First-principles data

- gas-phase dissociative attachment (e + GeF(NH<sub>2</sub>) → NH<sub>2</sub>⁻ + GeF): PBE0-D3(BJ)//ωB97X-D3(BJ) (remark: not checked against measurements) thermochemical threshold energy at 0 K 3.25 eV
- gas-phase reaction SiCl(CH3)3 + cyclo[CH2SiH2CH2SiH2] → Si(CH3)3(CH2SiH2CH2SiH2Cl), second reactant: a molecular model of a carbosilane ring of two Si; surface modeled: a low-k organosilicate: transition-state theory with Eckart tunneling on r2SCAN-D4//ωB97X-D3(BJ) (remark: not checked against measurements; another of the model's groups binds in the highest saddle, which may lie too low) log10 of the rate constant in cm³ molecule⁻¹ s⁻¹ (100 °C, high-pressure limit) -43.6, log10 of the rate constant in cm³ molecule⁻¹ s⁻¹ (200 °C, high-pressure limit) -37.7, log10 of the rate constant in cm³ molecule⁻¹ s⁻¹ (300 °C, high-pressure limit) -33.8, log10 of the rate constant in cm³ molecule⁻¹ s⁻¹ (400 °C, high-pressure limit) -31.0